Task: estimate the r²SCAN result for CoTi2Se4 [C2/m].
Answer: computed energy gap 0.00 eV

Q: What does r²SCAN give for cubic bismuthyl fluoride [P213]?
A: The shear elastic modulus is 25 GPa and the E-modulus is 61 GPa.